Calculated properties

| Crystal | Space group | Case | Theory | Remark | Work function Φ [eV] |
|---|---|---|---|---|---|
| Mg₄Pt₂Ag(101̄1) surface | R3̄m | 11.5 Å film | LDA+SOC | - | 3.7 |
| MgGa₁₂(0 0 1) surface | Im3̄ | 3.9 Å film | HSE | - | 4.2 |
| V₃WRu₂ | - | film with its surfaces parallel to the (010) planes, about 13 Å thick ({110} on the underlying cubic axes), with Fe for the outermost Ru | r²SCAN | doubtful: the cells may be in different spin or electronic states, so their differences needn't come from the stated change | 4.9 |
| Mn₃Cu₄Ge₂ | - | film with its surfaces parallel to the (101̄0) planes, about 12 Å thick (on the ordered crystal's own axes), with Ni for the outermost Cu | r²SCAN | - | 4.4 |
| Sc3CoAg2 | Cmmm | (010) surface, 6.8 Å film | HSE | - | 3.3 |
| Ba₂SrAg(0 1 0) surface | Pnma | 16.6 Å film | GGA-PBEsol | - | 2.3 |
| W₃MoC₄(112̄0) surface | P6̄m2 | 5.8 Å film | HSE | - | 4.6 |
| Co₂ZnAl₃(1 1 0) surface | P4/mmm | 8.1 Å film | r2SCAN+rVV10 | - | 4.7 |
| scandium oxyiodide | - | N-for-O substitution (N_O) (site 2 of 2) in a sheet, 1 in 8 | SCAN+rVV10 | doubtful | 6.3 |
| Mg₆PtAg₂(101̄0) surface | P3̄m1 | 4.1 Å film | HSE | doubtful | 3.4 |
| RuRh₃ | - | film with its surfaces parallel to the (100) planes, about 8 Å thick | AM05 | - | 4.9 |
| rhodium monoarsenide | - | film with its surfaces parallel to the (100) planes, about 11 Å thick, with Zr for the outermost As | SOGGA | - | 2.9 |